Simulation summary

GGA-PBEsol run on In3AlN3P (space group P3m1), (11-20) surface, 8.9 Å film finished: electron affinity (EA) = 4.55 eV
HISS+SOC run on Cd2HgO3 (11-20) surface (space group R-3m), 3.4 Å film finished: electron affinity (EA) = 3.44 eV
r2SCAN+rVV10 run on KMnVF6 (11-20) surface (space group P312), 10.9 Å film finished: electron affinity (EA) = 4.22 eV
N12 run on BeHg3S4 (100) surface (space group I-42m), 11.2 Å film finished: electron affinity (EA) = 5.23 eV